First-principles data

According to LDA, the S_Te defect in a sheet of Zr3Se4Te2 (S doping level: 25%) has an ionisation energy of 5.39 eV. At the HSE06 level, the (010) surface of Ga5PAs3Sb (Cm) (8.1 Å film) shows a theoretical band gap of 1.56 eV.